## Re (rhenium) (P63/mmc), substitutional Mg solute on the Re site at the (0001) deformation fault (I2)
r²SCAN results
remark: this method missed its lab check
change in fault energy per 1% of sites, estimated for a dilute random solid solution: -17.8 mJ/m²

## Ag (elemental silver) (Fm-3m), substitutional As solute on the Ag site at a coherent (111) twin boundary
r2SCAN (VASP) results
remark: this method missed its lab check
change in fault energy per 1% of sites, estimated for a dilute random solid solution: -1.2 mJ/m²